Formula; System; Theory; Remark; Fermi-referenced Ir 4f7/2 XPS binding energy calibrated to a single measured peak [eV]; Ir 4f7/2 core-level shift with respect to the substrate line [eV]
bare Ir(111); "surface Ir atom (bonded to 9 Ir, and to Cl of the adsorbate; 0.1 Å above the adsorbate-free surface's top heavy atom; one of 2 alike) beside intact adsorbed GaCl3, coverage 0.98 per nm²"; RPBE ΔSCF on r2SCAN+rVV10 geometries; "its lab check passed, but had no case like this; at best metastable, as a reacted form is lower"; 60.60; -0.21